Simulation summary

## Al₁₉MgMo₄ (P1), middle pair
hybrid DFT (HSE06) results
density of states within about 0.4 eV of the Fermi level: 0.146 states/eV per atom

## Al₅InCaBa₄ (P-6m2)
HISS results
density of states within about 0.4 eV of the Fermi level: 0.469 states/eV per atom